r²SCAN on r²SCAN+rVV10 geometries run on Ge(100)-(2×1), with one OH and one H on each dimer, and every OH on the same side of the row, F atom (bonded to Ge of the surface) of reacted XeF2 (split into Xe (with no bond to the surface) and 2 × F (on Ge)), coverage 0.78 per nm² (remark: other products may be lower) finished: ground-state Bader charge of F = -0.77 e, final-state Bader charge of F, including the core-hole charge = -0.04 e, adsorbate's uptake of Bader electrons in response to core ionisation (overstates the charge transfer) = 0.24
ωB97X-D3(BJ) run on gaseous PdCl2(tmeda)⁺, doublet, cation of: dichloro(tetramethylethylenediamine)palladium finished: zero-point energy E_ZP = 6.337 eV
LDA run on polar orthorhombic (Pca21) HfO2 with uncompensated vacancies on 1.56% of the O sites, (001) film at 0% biaxial strain, Hf32O63 cell, uniform polarization reversal with the polar and spacer layers swapping roles (remark: not checked against measurements) finished: barrier height for polarization switching = 82.1 meV per formula unit, ΔE between final and initial polarization states, E_final − E_initial, with dopants kept on their original sites = 7.2 meV per formula unit, P_sp (half the switching charge along c) = 57.5 μC/cm²
HSE06 ΔSCF on r²SCAN+rVV10 geometries run on (0001)-oriented α-Al2O3 with its surface hydroxylated to 15.3 bridging OH per nm², C atom (in C2H5Al; bonded to 2 H, C and Al) of the adsorbed product of the step O-H* + O-AlEt2* → (O)2AlEt* + C2H6 (earlier: AlEt3 monomer binds at O-H and loses Et as C2H6), coverage 0.73 per nm² (remark: not checked against measurements; the product may have lower forms) finished: XPS chemical shift of C 1s with respect to C bound to 2 H, C and Al in gaseous triethylaluminium = -1.55 eV
GGA-PBEsol run on Hf0.5Zr0.5O2 in the tetragonal P42/nmc structure with Ta replacing 12.5% of the cations and N replacing 6.25% of the anions, stress-free, one quasi-random Hf14Zr14Ta4O60N4 cell (remark: not checked against measurements) finished: computed bandgap (counting any defect levels) = 3.38 eV
GGA-PBEsol run on β-Si3N4(0001) with 6.0 NH2/nm² and 6.0 NH/nm², band of the rock of CH3 bonded to C (mixed with the rock of CH3 bonded to N; one mode per cell) at the reacting site after the step N-Hf(NH2)(NEtMe)2* + NH3 → N-Hf(NH2)2(NEtMe)* + HNEtMe (earlier: Hf(NEtMe)4 binds at N-H and loses NEtMe as HNEtMe, then NH3 replaces the grafted group's NEtMe with NH2, releasing HNEtMe), 1.5 nm² cell (remark: not checked against measurements; the product may have lower forms; rough, from few k-points) finished: sum of the two in-plane components of the infrared intensity per cell = 13 km/mol
r²SCAN with HSE06 band edges run on hafnon (hafnium(IV) silicate), Mn_Si (remark: this method missed its lab check on levels) finished: 0–0 transition energy for electron capture starting from charge state 0 = 3.84 eV, reorganisation energy λ for electron capture by a centre of charge 0 = 1.40 eV, mean phonon energy of the q → q − 1 electron-capture transition with q = 0 = 79 meV, lower bound on the Huang–Rhys factor S for electron capture in charge state 0 = 17.8, classical ΔE_b for nonradiative electron capture at charge 0 = 1.06 eV, free-to-bound emission linewidth at 300 K (electron capture in charge state 0) = 0.82 eV
r²SCAN+rVV10 run on lone B ad-atom on Pt(111) (remark: not checked against measurements; the program warned about an electronic state) finished: atomic adsorption energy with respect to the isolated atom (negative means binding) = -6.884 eV
ωB97M-V/SMD//B3LYP-D4 run on the first transition state in the aqueous cleavage of the Si-Si bond of SiH3-SiH3 (a cluster model of silicon) by HF2⁻, no further explicit waters, etchant at 1 mol/L, associative path; at this point: Si-F forms finished: Wiberg bond index (WBI) for the Si-Si bond to the departing group = 0.96, q_IAO(central Si) = 0.64 e, IAO charge q(Si) of the leaving atom = 0.32 e, forming-bond Si–F Wiberg index = 0.33
detailed balance with unit sticking on rev-vdW-DF2 run on Ru(CO)5 on Ru(0001) (remark: this method missed its lab check on binding energies; a ligand is bound by another atom than usual; some starts fell apart, so it may be short-lived) finished: log10 k_des(200 °C) in s⁻¹ = -28.8, log10 k_des(300 °C) in s⁻¹ = -20.4, log10 k_des(400 °C) in s⁻¹ = -14.5
GGA-PBEsol run on a-InGaZnO4 (6.9 OH/nm²), band of the bend of OH bonded to two Zn (the lower in wavenumber of 2 such; one mode per cell) at the reacting site after the step O-HfCl3* + H2O → O-HfCl2(OH)* + HCl (earlier: HfCl4 binds at O-H and loses Cl as HCl), 1.2 nm² cell (remark: not checked against measurements; one small patch, and a learned potential made the glass; other bonds also changed, which the equation doesn't show; the product may have lower forms; less sure, as it couples to atoms that were held; rough, from few k-points) finished: sum of the two in-plane components of the infrared intensity per cell = 100 km/mol
r²SCAN run on a-In-Ga-O (cation ratio In:Ga = 1:2), O atom (bonded to 3 Ga at 1.85 to 1.91 Å), defect-free, quenched sample 7 (remark: such values missed their lab check; a learned potential made the glass) finished: ¹⁷O quadrupole coupling constant (C_Q) = 5.59 MHz, EFG asymmetry parameter η = 0.16
HSE06 on r²SCAN+rVV10 geometries run on Pca2₁ Hf0.5Zr0.5O2:N (3.12% anion-site substitution, 1.56% of O sites vacant for charge compensation), (001) film at -2% biaxial strain, one quasi-random Hf16Zr16O61N2 cell, uniform polarization reversal with oxygen crossing the cation planes, through Pbcm finished: computed bandgap (at the transition state) = 4.30 eV
DD-r²SCAN run on zinc-blende gallium(III) antimonide in F-43m, v_Ga, in its lowest form at each charge (remark: not checked against measurements) finished: P_min (q = -2, E_F at VBM), lowest principal value of the elastic dipole tensor P_ij (P > 0 for expansion) = -11.6 eV, median eigenvalue of P_ij for q = -2 and E_F = E_v (positive = lattice expansion) = -5.0 eV, highest principal component of the elastic dipole tensor, P_max (charge state -2, Fermi level at the valence band maximum, positive for expansion of the host) = -5.0 eV
rev-vdW-DF2 run on gaseous Zn2(S2CNEt2)4, from the crystal with space group P21/c, 2 formula units per primitive cell finished: lowest harmonic wavenumber = 7 cm^-1
rev-vdW-DF2 run on atomic Cl on mixed-terminated (Ni/Si) NiSi(111) precovered with 7.8 Ni/nm², 1.16 nm² cell finished: nearest surface Ni distance from adsorbate Cl = 2.23 Å
r²SCAN+rVV10 run on (100) surface of Si0.5Ge0.5 in the 2×1 reconstruction with one Cl at each end of every dimer, etch step (*Si)2SiCl2 + HCl(g) → (*Si)SiCl3 + *SiH (HCl breaking the Si-Si back bond; once the site has reacted with 1 HCl), at the Si that starts bonded to Cl at 2.06, Cl at 2.07, Si at 2.36 and Si at 2.38 Å, whose 2.38 Å bond breaks, 1.22 nm² cell (remark: includes the strain of a crowded layer; one random arrangement of the alloy; other bonds change too) finished: Δμ_z per cell (TS − initial surface, z pointing out of the surface) = -0.02 e Å, Hirshfeld atomic charge q(Cl) of the reacting atom at the TS = -0.08 e, Hirshfeld atomic charge q(H) of the reacting atom at the TS = -0.02 e
r²SCAN+rVV10 run on layered hexagonal (held flat) GaN with Ca on 8.33% of the cation sites and Hf on 8.33% of the cation sites, clamped to the wurtzite phase's (0001) plane at +2% biaxial strain, one quasi-random Ga40Ca4Hf4N48 cell finished: N effective coordination number = 3.2, mean bond length around N = 1.931 Å
r²SCAN with HSE06 band edges run on InAl3P4 in P-43m, Pd_Al, an ordered alloy (remark: such peaks were too low in GaN) finished: photoluminescence peak energy for radiative recombination of a conduction-band electron with the defect in charge state 0 = 1.04 eV
TASK on r²SCAN geometries run on 3C-SiC:Cd (F-43m, [Cd] = 1.5×10²¹ cm⁻³, 3.12% of C sites), periodic array of neutral dopants, at the undoped r2SCAN lattice, no spin-orbit coupling (remark: not checked against measurements; its carriers are neither clearly free nor bound) finished: computed Cd p in-gap level position (majority spin, mean) relative to the valence band maximum = 1.96 eV, computed E − E_V at the bottom of the majority-spin Cd p gap level = 1.56 eV, computed upper band edge of the in-gap Cd p level (majority spin) above the VB edge = 2.31 eV, electron filling of the majority-spin cadmium p level in the bandgap = 100 %, majority-spin Cd p gap-level weight on Cd = 29 %
GGA-PBEsol run on perovskite KNbO3, (111) film at 0% biaxial strain, space group Cm, pseudocubic axes a ≤ b ≤ c (remark: the same calculation in r2SCAN+rVV10 missed its lab check; functionals give different space groups; the cell is polar, so this may be a frozen ferroelectric's response; r2SCAN+rVV10 missed a lab check of how strain shifts anatase's soft mode) finished: frequency of the soft mode polarized along a = 192 cm^-1, wavenumber of the soft transverse optical phonon polarised along b = 192 cm^-1, c-axis soft-mode frequency = 192 cm^-1, fraction of the a-axis ionic permittivity due to the soft mode = 0.85, soft-mode fraction of the ionic dielectric constant along b = 0.10, soft-mode fraction of the ionic dielectric constant along c = 0.10
HSE run on Zn_Hf point defect close to the interface of amorphous HfO2 on amorphous InGaZn4O7, 1.1 Å into the amorphous HfO2 from interface 2, at a site bonded to 6 O (remark: one site in one model; a metastable level; involves a charge at which the stack's own anions bond to each other; this method missed its lab check) finished: (0/-1) charge transition level above the a-InGaZn4O7 VBM = 1.51 eV, energy from the 0/-1 transition level up to the amorphous InGaZn4O7 CBM = 0.96 eV, (0/-1) charge transition level above the a-HfO2 VBM = 1.50 eV, energy from the 0/-1 transition level up to the amorphous HfO2 CBM = 4.06 eV
optB88-vdW//rev-vdW-DF2 run on reaction Sc(CH3NCH2)(N(CH3)2)* → Sc(N(CH3)2)* + CH3NCH2* on Sc/Si-terminated ScSi(010) (axes c < a < b) (remark: the same calculation in rev-vdW-DF2 missed its lab check) finished: energy barrier for the surface reaction from the adsorbed initial state = 2.04 eV
r²SCAN run on monoclinic hafnium dioxide, La_Hf-Cu_i pair, charge 0, atom: Hf with 7 O at 2.02 to 2.26 Å and 1 Cu at 2.50 Å, 2.5 Å from the defect finished: ground-state Bader charge of Hf = 2.57 e, Bader charge difference Δq of Hf (defective minus pristine crystal) = -0.09 e
HSE06//r²SCAN+rVV10 run on anatase TiO2(001) following replacement of oxygen by bromine on the bare surface, 5.5 O/nm² removed and 2 Br added per O, 1.28 nm² cell (remark: a rebuilt layer, which a real surface needn't reach; the starting surface has a lower form) finished: surface-modification-induced change in vacuum level relative to the electrostatic potential at the slab center = 1.70 eV
HISS run on an O vacancy in amorphous In-Mg oxide (In:Mg = 5:1), Fermi level at the conduction band minimum, against ½O2 (remark: a learned potential made the glass; not checked against measurements; some of its traps are shallow in r2SCAN, and may ionise in a larger cell) finished: σ(E_f) over sites, q = 0 = 0.45 eV
ωB97X-D3(BJ) run on the gas-phase abstraction Al(CH3)2Cl + Br → Al(CH2)(CH3)Cl + HBr finished: bond length r(C–H) (reactant 1, reacting bond) = 1.10 Å, MBO of the reacting C–H bond in reactant 1 = 0.93, net charge on the Al atom in reactant 1 by Hirshfeld partitioning = 0.58 e, net atomic charge on the first reactant's reaction-site C from Hirshfeld population analysis = -0.31 e
optB86b-vdW run on bilayer of HfSSe (Se-Hf-S from the bottom) on HfSSe (S-Hf-Se from the bottom) in AbC BcA stacking, sites lettered from the bottom, anions in capitals (remark: not checked against measurements) finished: rigid-layer shear (C) mode frequency = 9.8 cm^-1, interlayer breathing mode of rigid layers = 28.0 cm^-1
r²SCAN run on CoSi2 in Fm-3m, fluorite-type structure, in shear on (110) along [001], other stresses relaxed (remark: past the first instability in r2SCAN) finished: stored elastic energy under 14% shear deformation = 64.1 meV atom⁻¹
r²SCAN+rVV10 run on a free-standing (100) film of 6 cation layers cut from α-PbO2-type (Pbcn) GeO2, indexed on a 4.3 × 5.3 × 4.8 Å cell, with 1 HF taken up on each face per 25 Å² cell (remark: not checked against measurements; sensitive to the arrangement of H) finished: magnitude of the vacuum potential step across the slab = 0.00 eV, ionisation energy change ΔIE from the bare film (bulk band-edge reference, two-face average) = -0.17 eV
r²SCAN+rVV10 run on stepped V(110) surface with a single Co adatom at a close-packed step (remark: this method missed its lab check on barriers; the adatom is metastable, as it's lower once it enters or rearranges the surface; functionals disagree on its spin) finished: activation energy for adatom hopping along the foot of the step = 0.284 eV, Ehrlich–Schwoebel barrier for hopping (step-descent saddle energy minus terrace saddle energy) = 1.335 eV, E_ES (exchange), descent saddle relative to terrace saddle = 0.384 eV
rev-vdW-DF2 run on AlH(CH3)2(ads) → Al(CH3)2(ads) + H(ads) on Al3Ta(110) (Al termination, Ta precoverage 17.9 nm⁻²), 1.4 nm² cell (remark: this method missed its lab check on clean surfaces' barriers) finished: transition-state energy relative to the separately adsorbed products = 0.82 eV, TS energy vs. gas-phase reactant = -3.38 eV, transition-state energy relative to that on the clean surface, both referenced to the gas phase = -2.13 eV